Relaxed structures from a DFT study of Lu in place of Al at the 180° domain wall on (10-10) in wurtzite AlN

They can include metastable forms and reference structures, such as a clean host or a free molecule. Learned potentials proposed many of the starting structures, and made any amorphous part.

The defect with the wall at one place (Al215LuN216), relaxed in r2SCAN+rVV10:
432
Lattice="14.9181 0 0 0 12.4148 0 -0.0006 1.5534 24.2525" pbc="T T T"
N 2.712 2.243 0.938
Al 4.632 2.243 0.944
N 7.684 2.243 0.938
Al 9.604 2.243 0.943
N 12.657 2.243 0.939
Al 14.577 2.243 0.944
N 2.713 5.347 0.936
Al 4.632 5.346 0.943
N 7.684 5.346 0.937
Al 9.603 5.346 0.942
N 12.656 5.347 0.937
Al 14.576 5.347 0.941
N 2.712 8.45 0.937
Al 4.632 8.45 0.943
N 7.684 8.45 0.937
Al 14.577 8.45 0.943
Al 9.604 8.45 0.943
N 12.657 8.45 0.938
N 2.712 11.554 0.938
Al 4.632 11.554 0.944
N 7.684 11.554 0.938
Al 9.604 11.554 0.943
N 12.657 11.554 0.939
Al 14.577 11.554 0.944
N 0.243 0.691 1.808
Al 2.13 0.691 1.798
N 5.215 0.691 1.81
Al 7.102 0.691 1.798
N 10.188 0.691 1.81
Al 12.075 0.691 1.8
N 0.243 3.797 1.806
Al 2.13 3.796 1.797
N 5.215 3.795 1.81
Al 7.102 3.795 1.798
N 10.187 3.795 1.809
Al 12.074 3.795 1.798
N 0.243 6.897 1.806
Al 2.13 6.897 1.797
N 5.215 6.898 1.81
Al 7.102 6.898 1.798
N 10.187 6.898 1.809
Al 12.074 6.898 1.798
N 0.243 10.002 1.807
Al 2.13 10.002 1.798
N 5.215 10.002 1.81
Al 7.103 10.002 1.798
N 10.188 10.002 1.81
Al 12.075 10.002 1.8
N 2.722 0.692 3.597
Al 4.618 0.691 3.605
N 7.695 0.692 3.597
Al 9.591 0.692 3.604
N 12.667 0.691 3.599
Al 14.564 0.692 3.602
N 2.723 3.797 3.595
Al 4.618 3.796 3.604
N 7.694 3.796 3.597
Al 9.589 3.796 3.604
N 12.666 3.796 3.596
Al 14.562 3.799 3.598
N 2.723 6.896 3.595
Al 4.618 6.898 3.604
N 7.694 6.897 3.597
Al 9.589 6.897 3.604
N 12.666 6.897 3.596
Al 14.562 6.894 3.598
N 2.722 10.001 3.597
Al 4.618 10.002 3.604
N 7.695 10.002 3.597
Al 9.591 10.002 3.604
N 12.667 10.002 3.599
Al 14.564 10.001 3.602
Al 2.133 2.246 4.482
N 5.209 2.244 4.491
Al 7.104 2.244 4.484
N 10.179 2.244 4.491
Al 12.075 2.245 4.483
N 0.236 2.25 4.478
N 0.235 5.347 4.492
Al 2.131 5.347 4.485
N 5.208 5.347 4.495
Al 7.104 5.347 4.487
N 10.179 5.347 4.494
Al 12.076 5.347 4.486
N 0.236 8.443 4.479
Al 2.133 8.447 4.482
N 5.209 8.449 4.491
Al 7.104 8.449 4.484
N 10.179 8.449 4.491
Al 12.075 8.448 4.483
N 0.235 11.554 4.485
Al 2.131 11.554 4.482
N 5.21 11.554 4.49
Al 7.104 11.554 4.482
N 10.181 11.554 4.491
Al 12.078 11.554 4.488
N 2.737 2.25 6.275
Al 4.622 2.246 6.29
N 7.699 2.248 6.279
Al 9.585 2.248 6.288
N 12.671 2.245 6.278
Al 14.561 2.254 6.271
N 2.727 5.347 6.282
Al 4.615 5.347 6.293
N 7.701 5.347 6.282
Al 9.588 5.347 6.293
N 12.674 5.347 6.281
Al 14.561 5.347 6.291
N 2.737 8.444 6.275
Al 4.622 8.447 6.29
N 7.699 8.446 6.279
Al 9.585 8.446 6.288
N 12.671 8.448 6.278
Al 14.561 8.44 6.271
N 2.741 11.554 6.274
Al 4.627 11.554 6.291
N 7.697 11.554 6.277
Al 9.582 11.554 6.285
N 12.671 11.554 6.289
Al 14.563 11.554 6.286
N 0.247 0.71 7.101
Al 2.159 0.695 7.132
Al 7.126 0.693 7.146
N 10.155 0.692 7.148
Al 12.075 0.697 7.144
Al 2.147 3.794 7.149
Al 12.09 3.796 7.15
Al 2.146 6.899 7.149
Al 12.09 6.898 7.15
N 0.247 9.984 7.101
Al 2.16 9.999 7.132
Al 7.126 10.001 7.146
N 10.155 10.002 7.148
Al 12.075 9.996 7.144
N 5.205 0.695 7.154
N 0.225 3.795 7.153
N 5.197 3.797 7.157
Al 7.116 3.797 7.151
N 10.17 3.795 7.156
N 0.225 6.898 7.153
N 5.197 6.897 7.157
Al 7.116 6.896 7.151
N 10.17 6.898 7.156
N 5.205 9.999 7.154
Al 0.312 0.714 8.964
N 2.24 0.69 9.019
Al 5.315 0.697 9.03
N 7.233 0.694 9.025
Al 10.244 0.701 9.028
N 12.15 0.714 9.021
Al 0.32 3.795 9.032
N 2.241 3.793 9.03
Al 5.293 3.796 9.035
N 7.211 3.798 9.029
Al 10.268 3.798 9.035
N 12.188 3.799 9.028
Al 0.32 6.899 9.031
N 2.241 6.901 9.03
Al 5.294 6.898 9.035
N 7.212 6.896 9.03
Al 10.268 6.896 9.035
N 12.188 6.895 9.028
Al 0.312 9.98 8.963
N 2.24 10.004 9.019
Al 5.315 9.997 9.03
N 7.233 10 9.025
Al 10.244 9.993 9.028
N 12.15 9.98 9.021
N 14.57 11.554 9.647
Al 12.723 11.555 9.826
Al 2.824 2.239 9.893
N 4.717 2.241 9.906
Al 7.796 2.25 9.893
Al 12.757 2.246 9.896
N 14.654 2.237 9.906
N 9.676 2.252 9.903
Al 2.823 5.347 9.893
N 4.71 5.347 9.905
Al 7.795 5.347 9.895
N 9.682 5.347 9.906
Al 12.768 5.347 9.896
N 14.658 5.347 9.903
Al 7.796 8.444 9.893
N 9.676 8.442 9.903
Al 12.757 8.448 9.896
Al 2.824 8.455 9.893
N 4.717 8.453 9.906
N 14.654 8.457 9.906
Al 2.869 11.555 9.865
N 4.749 11.554 9.884
Al 7.8 11.554 9.9
N 9.695 11.554 9.91
N 2.234 2.245 11.695
N 7.217 2.246 11.694
Al 0.334 2.298 11.714
Al 5.325 2.25 11.7
Al 10.268 2.253 11.697
N 12.153 2.265 11.689
Al 0.343 5.347 11.698
N 2.238 5.347 11.693
Al 5.309 5.347 11.7
N 7.203 5.347 11.694
Al 10.279 5.347 11.701
N 12.171 5.347 11.693
Al 0.334 8.396 11.714
N 2.234 8.45 11.695
Al 5.325 8.444 11.701
N 7.217 8.449 11.695
Al 10.268 8.441 11.697
N 12.153 8.43 11.689
Lu 0.266 11.555 11.681
N 2.41 11.555 11.691
Al 5.298 11.555 11.701
N 7.204 11.554 11.695
Al 10.312 11.555 11.7
N 12.25 11.555 11.694
Al 2.824 3.798 12.592
N 4.722 3.797 12.593
Al 7.791 3.799 12.594
N 9.686 3.8 12.598
Al 12.762 3.804 12.593
N 14.66 3.832 12.6
Al 2.824 6.896 12.592
N 4.722 6.898 12.593
Al 7.791 6.896 12.594
N 9.686 6.895 12.598
Al 12.762 6.89 12.593
N 14.66 6.863 12.6
Al 2.866 9.985 12.601
N 4.754 9.986 12.603
Al 7.797 10.006 12.589
N 9.705 10.007 12.591
Al 12.727 9.951 12.624
Al 2.866 13.124 12.601
N 4.754 13.123 12.603
Al 7.797 13.103 12.589
N 9.705 13.102 12.591
Al 12.727 13.158 12.624
N 14.59 0.884 12.709
N 14.59 9.811 12.709
Al 0.33 3.802 14.395
N 2.232 3.796 14.386
Al 5.307 3.797 14.388
N 7.203 3.797 14.386
Al 10.28 3.797 14.389
N 12.178 3.796 14.388
Al 0.33 6.893 14.395
N 2.232 6.899 14.385
Al 5.307 6.898 14.388
N 7.203 6.898 14.386
Al 10.28 6.898 14.389
N 12.178 6.898 14.388
Al 0.331 9.962 14.436
N 2.234 9.999 14.387
Al 5.323 9.999 14.393
N 7.218 10.002 14.388
Al 10.266 10.001 14.399
N 12.155 9.998 14.412
Al 0.331 13.148 14.437
N 2.234 13.111 14.387
Al 5.323 13.11 14.393
N 7.218 13.108 14.388
Al 10.266 13.108 14.399
N 12.155 13.111 14.412
Al 2.824 2.248 15.288
N 4.722 2.245 15.286
Al 7.793 2.248 15.285
N 9.688 2.249 15.287
Al 12.764 2.25 15.296
N 14.661 2.271 15.329
Al 2.818 5.347 15.284
N 4.717 5.347 15.283
Al 7.794 5.347 15.283
N 9.691 5.347 15.285
Al 12.767 5.347 15.288
N 14.663 5.347 15.296
Al 2.824 8.447 15.287
N 4.722 8.45 15.286
Al 7.793 8.447 15.285
N 9.688 8.445 15.287
Al 12.764 8.445 15.296
N 14.661 8.424 15.328
Al 2.823 11.555 15.281
N 4.724 11.555 15.28
Al 7.794 11.555 15.287
N 9.685 11.555 15.29
Al 12.759 11.555 15.287
N 14.664 11.555 15.283
N 2.236 2.246 17.081
Al 5.307 2.245 17.078
N 7.204 2.244 17.076
Al 10.278 2.245 17.08
N 12.174 2.247 17.086
Al 0.337 2.255 17.102
Al 0.334 5.348 17.086
N 2.233 5.347 17.077
Al 5.307 5.347 17.075
N 7.205 5.347 17.075
Al 10.279 5.347 17.078
N 12.177 5.347 17.079
Al 0.337 8.44 17.101
N 2.235 8.449 17.081
Al 5.307 8.45 17.078
Al 10.278 8.449 17.079
N 12.174 8.448 17.086
N 7.204 8.451 17.076
Al 0.334 11.555 17.081
N 2.233 11.555 17.074
Al 5.307 11.555 17.076
N 7.203 11.555 17.077
Al 10.28 11.555 17.08
N 12.179 11.555 17.082
Al 2.823 3.798 17.974
N 4.72 3.797 17.972
Al 7.793 3.796 17.971
N 9.69 3.797 17.974
Al 12.766 3.798 17.978
N 14.663 3.802 17.989
Al 2.823 6.897 17.974
N 4.72 6.898 17.972
Al 7.793 6.898 17.971
N 9.69 6.898 17.974
Al 12.766 6.897 17.978
N 14.663 6.893 17.989
Al 2.822 10.003 17.971
N 4.719 10.003 17.971
Al 7.793 10.003 17.97
N 9.691 10.003 17.972
Al 12.766 10.002 17.974
N 14.665 10.003 17.977
Al 2.822 13.106 17.971
N 4.719 13.106 17.971
Al 7.794 13.107 17.971
N 9.69 13.107 17.972
Al 12.766 13.108 17.975
N 14.665 13.107 17.977
Al 0.335 3.798 19.776
N 2.234 3.796 19.766
Al 5.307 3.796 19.765
N 7.205 3.796 19.763
Al 10.278 3.796 19.766
N 12.176 3.797 19.768
Al 0.335 6.897 19.776
N 2.234 6.899 19.766
Al 5.307 6.899 19.765
N 7.205 6.899 19.763
Al 10.278 6.899 19.766
N 12.176 6.898 19.768
Al 0.334 10.004 19.769
N 2.233 10.004 19.763
Al 5.307 10.003 19.764
N 7.205 10.003 19.762
Al 10.279 10.003 19.765
N 12.178 10.003 19.766
Al 0.334 13.106 19.77
N 2.233 13.107 19.764
Al 5.307 13.107 19.764
N 7.205 13.107 19.762
Al 10.279 13.107 19.765
N 12.178 13.107 19.766
Al 2.825 2.244 20.653
N 4.72 2.244 20.658
Al 7.797 2.244 20.652
N 9.691 2.244 20.659
Al 12.769 2.244 20.655
N 14.665 2.244 20.662
Al 2.826 5.348 20.655
N 4.72 5.348 20.659
Al 7.797 5.348 20.652
N 9.691 5.348 20.659
Al 12.769 5.348 20.657
N 14.664 5.348 20.668
Al 2.825 8.452 20.653
N 4.72 8.452 20.657
Al 7.797 8.451 20.652
N 9.691 8.451 20.658
Al 12.769 8.451 20.655
N 14.665 8.452 20.661
Al 2.825 11.555 20.653
N 4.72 11.555 20.657
Al 7.797 11.555 20.652
N 9.692 11.555 20.658
Al 12.769 11.555 20.654
N 14.665 11.555 20.661
N 2.226 2.244 22.447
N 7.199 2.244 22.445
N 12.171 2.244 22.448
N 2.227 5.348 22.448
N 7.199 5.348 22.446
N 12.17 5.347 22.449
N 2.226 8.452 22.446
N 7.199 8.452 22.445
N 12.17 8.452 22.447
N 2.226 11.555 22.446
N 7.199 11.555 22.445
N 12.171 11.555 22.447
Al 0.338 2.244 22.459
Al 5.311 2.244 22.456
Al 10.283 2.244 22.456
Al 0.339 5.348 22.462
Al 5.311 5.348 22.456
Al 10.282 5.348 22.457
Al 0.338 8.452 22.458
Al 5.311 8.452 22.455
Al 10.283 8.452 22.456
Al 0.338 11.555 22.458
Al 5.311 11.555 22.456
Al 10.283 11.555 22.456
Al 2.811 3.796 23.313
N 4.73 3.796 23.318
Al 7.782 3.796 23.312
N 9.701 3.796 23.319
Al 12.754 3.796 23.314
N 14.674 3.795 23.32
Al 2.811 6.9 23.312
N 4.73 6.9 23.318
Al 7.782 6.9 23.312
N 9.701 6.9 23.318
Al 12.754 6.9 23.313
N 14.674 6.901 23.318
Al 2.81 10.003 23.313
N 4.73 10.003 23.318
Al 7.782 10.003 23.312
N 9.701 10.004 23.318
Al 12.754 10.004 23.313
N 14.674 10.004 23.319
Al 2.81 13.107 23.313
N 4.73 13.107 23.318
Al 7.782 13.107 23.312
N 9.701 13.107 23.318
Al 12.755 13.107 23.314
N 14.674 13.107 23.319

The defect with the wall at one place (Al215LuN216), relaxed in r2SCAN+rVV10:
432
Lattice="14.9181 0 0 0 12.4148 0 -0.0006 1.5534 24.2525" pbc="T T T"
N 2.714 2.243 0.937
Al 4.633 2.243 0.943
N 7.684 2.243 0.939
Al 9.604 2.243 0.944
N 12.657 2.243 0.939
Al 14.577 2.243 0.942
N 2.714 5.347 0.935
Al 4.634 5.347 0.942
N 7.684 5.346 0.939
Al 9.603 5.346 0.944
N 12.656 5.347 0.937
Al 14.576 5.347 0.938
N 2.713 8.45 0.936
Al 4.633 8.45 0.943
N 12.657 8.45 0.938
Al 14.577 8.449 0.941
N 7.684 8.45 0.939
Al 9.604 8.45 0.944
N 2.713 11.554 0.936
Al 4.633 11.554 0.943
N 7.685 11.554 0.939
Al 9.604 11.554 0.944
N 12.657 11.554 0.939
Al 14.578 11.554 0.941
N 0.244 0.691 1.804
Al 2.132 0.691 1.797
N 5.217 0.691 1.81
Al 7.104 0.691 1.801
N 10.188 0.691 1.811
Al 12.076 0.691 1.8
N 0.244 3.797 1.803
Al 2.132 3.796 1.796
N 5.217 3.795 1.809
Al 7.104 3.795 1.801
N 10.187 3.795 1.811
Al 12.074 3.795 1.798
N 0.244 6.896 1.803
Al 2.132 6.897 1.796
N 5.217 6.898 1.809
Al 7.104 6.898 1.801
N 10.187 6.898 1.811
Al 12.074 6.898 1.798
N 0.244 10.001 1.804
Al 2.132 10.002 1.797
N 5.217 10.002 1.81
Al 7.104 10.002 1.801
N 10.188 10.002 1.811
Al 12.076 10.002 1.799
N 2.725 0.692 3.595
Al 4.619 0.691 3.604
N 7.697 0.691 3.599
Al 9.591 0.691 3.605
N 12.668 0.692 3.597
Al 14.565 0.694 3.596
N 2.725 3.798 3.593
Al 4.62 3.796 3.603
N 7.696 3.795 3.599
Al 9.59 3.795 3.605
N 12.667 3.797 3.595
Al 14.562 3.8 3.593
N 2.725 6.896 3.593
Al 4.62 6.898 3.603
N 7.696 6.898 3.599
Al 9.59 6.898 3.605
N 12.667 6.896 3.595
Al 14.562 6.893 3.593
N 2.724 10.001 3.595
Al 4.62 10.002 3.603
N 7.697 10.002 3.599
Al 9.591 10.002 3.605
N 12.668 10.001 3.597
Al 14.565 9.999 3.596
Al 2.137 2.247 4.483
N 5.213 2.244 4.491
Al 7.11 2.243 4.492
N 10.181 2.243 4.494
Al 12.079 2.245 4.486
N 0.238 2.252 4.472
N 0.237 5.347 4.489
Al 2.137 5.347 4.488
N 5.211 5.347 4.494
Al 7.108 5.347 4.493
N 10.182 5.347 4.495
Al 12.08 5.347 4.49
N 0.239 8.441 4.472
Al 2.137 8.446 4.483
N 5.213 8.449 4.491
Al 12.079 8.448 4.486
Al 7.11 8.45 4.492
N 10.181 8.45 4.495
N 0.239 11.554 4.476
Al 2.137 11.554 4.484
N 5.211 11.554 4.492
Al 7.109 11.554 4.492
N 10.185 11.554 4.494
Al 12.083 11.554 4.489
Al 4.626 2.245 6.285
N 7.699 2.243 6.287
Al 9.596 2.243 6.29
N 12.666 2.249 6.279
N 2.73 2.251 6.273
Al 14.565 2.261 6.257
N 2.724 5.347 6.283
Al 4.622 5.347 6.288
N 7.697 5.347 6.287
Al 9.594 5.347 6.288
N 12.669 5.347 6.284
Al 14.568 5.347 6.284
N 2.73 8.443 6.273
Al 4.626 8.448 6.285
N 12.666 8.445 6.279
Al 14.565 8.432 6.257
N 7.699 8.45 6.287
Al 9.596 8.45 6.29
N 2.727 11.554 6.279
Al 4.626 11.554 6.287
N 7.7 11.554 6.285
Al 9.597 11.554 6.287
N 12.673 11.554 6.283
Al 14.575 11.554 6.268
N 0.243 0.718 7.117
N 0.243 9.976 7.117
Al 2.136 0.699 7.156
N 5.218 0.693 7.177
Al 7.111 0.69 7.176
N 10.184 0.689 7.184
Al 12.078 0.694 7.167
N 0.237 3.797 7.177
Al 2.135 3.795 7.172
N 5.211 3.795 7.182
Al 7.105 3.795 7.176
N 10.182 3.796 7.182
Al 12.077 3.797 7.175
N 0.237 6.897 7.177
Al 2.135 6.899 7.172
N 5.211 6.898 7.182
Al 7.105 6.898 7.176
N 10.182 6.898 7.182
Al 12.077 6.896 7.175
Al 2.136 9.994 7.156
N 5.218 10.001 7.177
Al 7.111 10.003 7.176
N 10.184 10.004 7.184
Al 12.078 9.999 7.167
N 2.747 0.71 8.947
Al 14.573 0.72 8.898
N 2.747 9.984 8.947
Al 14.573 9.974 8.898
Al 4.628 0.698 8.974
N 7.711 0.686 8.974
Al 9.598 0.687 8.985
N 12.682 0.702 8.961
N 2.732 3.794 8.967
Al 4.62 3.794 8.981
N 7.702 3.796 8.971
Al 9.588 3.797 8.979
N 12.674 3.797 8.971
Al 14.564 3.797 8.977
N 2.732 6.9 8.967
Al 4.62 6.9 8.981
N 7.702 6.898 8.971
Al 9.588 6.897 8.979
N 12.674 6.896 8.971
Al 14.564 6.896 8.978
Al 4.628 9.996 8.974
N 7.711 10.008 8.974
Al 9.598 10.007 8.985
N 12.682 9.992 8.961
N 0.283 11.554 9.592
N 0.225 2.239 9.845
Al 2.148 2.241 9.836
N 5.21 2.245 9.847
Al 7.128 2.242 9.841
N 10.164 2.244 9.842
Al 12.086 2.248 9.841
N 0.232 5.347 9.842
Al 2.154 5.347 9.836
N 5.197 5.347 9.845
Al 7.117 5.347 9.84
N 10.166 5.347 9.846
Al 12.086 5.347 9.844
N 5.209 8.449 9.847
Al 12.086 8.446 9.841
N 0.225 8.455 9.845
Al 2.148 8.453 9.836
Al 7.128 8.452 9.841
N 10.164 8.45 9.842
Al 2.181 11.554 9.784
N 5.199 11.554 9.838
Al 7.113 11.554 9.843
Al 12.119 11.554 9.824
N 10.208 11.554 9.861
Al 5.306 2.244 11.726
N 7.229 2.241 11.72
Al 0.324 2.309 11.738
N 2.243 2.252 11.716
Al 10.249 2.255 11.721
N 12.155 2.27 11.718
Al 0.336 5.347 11.722
N 2.255 5.347 11.715
Al 5.295 5.347 11.724
N 7.213 5.347 11.719
Al 10.259 5.347 11.727
N 12.173 5.347 11.721
Al 0.324 8.385 11.738
N 2.243 8.443 11.716
Al 10.249 8.44 11.721
N 12.156 8.424 11.718
Al 5.306 8.45 11.726
N 7.229 8.453 11.72
Lu 0.116 11.555 11.697
N 2.323 11.554 11.668
Al 5.275 11.555 11.72
N 7.209 11.555 11.72
Al 10.313 11.555 11.734
N 12.305 11.555 11.73
Al 2.83 3.797 12.586
N 4.718 3.795 12.596
Al 7.791 3.798 12.589
N 9.675 3.799 12.601
Al 12.766 3.809 12.589
N 14.652 3.839 12.604
Al 2.831 6.897 12.586
N 4.718 6.899 12.596
Al 7.791 6.896 12.589
N 9.675 6.895 12.601
Al 12.766 6.886 12.589
N 14.652 6.856 12.604
Al 12.724 9.926 12.643
Al 2.83 10 12.575
N 4.72 9.995 12.598
Al 7.803 10.01 12.583
N 9.704 10.01 12.596
Al 2.83 13.11 12.575
N 4.719 13.115 12.598
Al 7.803 13.099 12.583
N 9.704 13.099 12.596
Al 12.724 13.183 12.643
N 14.577 0.917 12.729
N 14.577 9.778 12.729
Al 0.33 3.802 14.4
N 2.23 3.795 14.384
Al 5.307 3.796 14.392
N 7.2 3.797 14.387
Al 10.279 3.797 14.394
N 12.175 3.796 14.39
Al 0.33 6.892 14.4
N 2.23 6.899 14.384
Al 5.307 6.898 14.392
N 7.2 6.897 14.387
Al 10.279 6.898 14.394
N 12.175 6.899 14.39
Al 0.332 9.957 14.444
N 2.229 10.001 14.382
Al 5.312 10.001 14.389
N 7.21 10.002 14.383
Al 10.261 10.001 14.41
N 12.146 9.997 14.425
N 2.229 13.108 14.382
Al 5.312 13.108 14.389
N 7.21 13.107 14.383
Al 10.261 13.109 14.41
N 12.146 13.113 14.425
Al 0.332 13.152 14.444
Al 2.819 2.245 15.281
N 4.718 2.244 15.283
Al 7.785 2.247 15.283
N 9.681 2.25 15.289
Al 12.762 2.253 15.303
N 14.658 2.275 15.336
Al 2.814 5.347 15.282
N 4.714 5.347 15.283
Al 7.79 5.347 15.282
N 9.689 5.347 15.286
Al 12.764 5.347 15.288
N 14.661 5.347 15.298
Al 2.82 8.449 15.281
Al 7.785 8.448 15.283
N 9.681 8.444 15.289
Al 12.762 8.441 15.303
N 14.658 8.42 15.335
N 4.718 8.451 15.283
Al 2.816 11.555 15.275
N 4.718 11.555 15.279
Al 7.783 11.555 15.285
N 9.677 11.555 15.293
Al 12.754 11.555 15.293
N 14.658 11.555 15.281
N 2.234 2.245 17.079
Al 5.303 2.244 17.077
N 7.2 2.244 17.076
Al 10.274 2.246 17.082
N 12.169 2.248 17.09
Al 0.336 2.256 17.105
Al 0.332 5.347 17.087
N 2.23 5.347 17.077
Al 5.305 5.347 17.075
N 7.202 5.347 17.075
Al 10.276 5.347 17.079
N 12.174 5.347 17.081
Al 0.336 8.439 17.105
N 2.234 8.45 17.079
Al 10.274 8.449 17.082
N 12.169 8.447 17.09
Al 5.303 8.451 17.077
N 7.2 8.451 17.076
Al 0.33 11.555 17.081
N 2.229 11.555 17.072
Al 5.302 11.555 17.075
N 7.199 11.555 17.076
Al 10.275 11.555 17.083
N 12.174 11.555 17.086
Al 2.821 3.797 17.972
N 4.718 3.796 17.971
Al 7.79 3.796 17.971
N 9.686 3.797 17.975
Al 12.764 3.798 17.98
N 14.661 3.803 17.992
Al 2.821 6.898 17.972
N 4.718 6.898 17.971
Al 7.79 6.899 17.971
N 9.686 6.897 17.975
Al 12.764 6.896 17.98
N 14.661 6.892 17.992
Al 2.819 10.004 17.969
N 4.716 10.004 17.97
Al 7.789 10.003 17.97
N 9.686 10.002 17.974
Al 12.763 10.001 17.977
N 14.662 10.003 17.978
Al 2.819 13.106 17.97
N 4.716 13.106 17.97
Al 7.789 13.107 17.97
N 9.686 13.107 17.974
Al 12.763 13.109 17.977
N 14.662 13.107 17.978
Al 0.333 3.799 19.777
N 2.232 3.796 19.765
Al 5.305 3.796 19.764
N 7.203 3.796 19.763
Al 10.276 3.796 19.767
N 12.174 3.797 19.77
Al 0.333 6.896 19.777
N 2.232 6.899 19.765
Al 5.305 6.899 19.764
N 7.203 6.899 19.763
Al 10.276 6.899 19.767
N 12.174 6.898 19.77
Al 0.332 10.004 19.769
N 2.231 10.004 19.762
Al 5.304 10.004 19.763
N 7.203 10.003 19.763
Al 10.276 10.003 19.766
N 12.175 10.003 19.768
Al 0.332 13.106 19.77
N 2.231 13.106 19.763
Al 5.304 13.106 19.763
N 7.203 13.107 19.763
Al 10.276 13.107 19.767
N 12.175 13.107 19.768
Al 2.824 2.243 20.652
N 4.718 2.244 20.657
Al 7.795 2.244 20.652
N 9.689 2.244 20.659
Al 12.768 2.244 20.656
N 14.663 2.243 20.662
Al 2.825 5.348 20.654
N 4.719 5.348 20.658
Al 7.795 5.348 20.653
N 9.689 5.348 20.66
Al 12.768 5.347 20.659
N 14.663 5.348 20.669
Al 2.824 8.452 20.652
N 4.718 8.452 20.657
Al 7.795 8.451 20.652
N 9.689 8.451 20.659
Al 12.768 8.451 20.655
N 14.663 8.452 20.661
Al 2.823 11.555 20.652
N 4.718 11.555 20.657
Al 7.795 11.555 20.652
N 9.69 11.555 20.659
Al 12.768 11.555 20.655
N 14.663 11.555 20.661
N 2.226 2.244 22.446
N 7.198 2.244 22.446
N 12.169 2.244 22.448
N 2.226 5.348 22.447
N 7.198 5.348 22.446
N 12.168 5.347 22.45
N 2.226 8.452 22.445
N 7.198 8.452 22.446
N 12.169 8.452 22.448
N 2.226 11.555 22.445
N 7.198 11.555 22.446
N 12.169 11.555 22.448
Al 0.338 2.244 22.458
Al 5.311 2.244 22.455
Al 10.282 2.244 22.457
Al 0.339 5.348 22.461
Al 5.311 5.348 22.456
Al 10.281 5.348 22.458
Al 0.338 8.452 22.457
Al 5.311 8.452 22.454
Al 10.281 8.452 22.457
Al 0.338 11.555 22.457
Al 5.311 11.555 22.455
Al 10.282 11.555 22.456
Al 2.811 3.796 23.312
N 4.73 3.796 23.318
Al 7.781 3.796 23.314
N 9.7 3.796 23.32
Al 12.753 3.796 23.314
N 14.673 3.795 23.319
Al 2.812 6.9 23.311
N 4.731 6.9 23.317
Al 7.781 6.9 23.313
N 9.7 6.9 23.319
Al 12.753 6.9 23.312
N 14.673 6.901 23.316
Al 2.811 10.003 23.312
N 4.73 10.003 23.317
Al 7.781 10.004 23.313
N 9.701 10.004 23.319
Al 12.753 10.003 23.313
N 14.673 10.003 23.317
Al 2.81 13.107 23.312
N 4.73 13.107 23.317
Al 7.781 13.107 23.313
N 9.701 13.107 23.319
Al 12.754 13.107 23.314
N 14.673 13.107 23.318
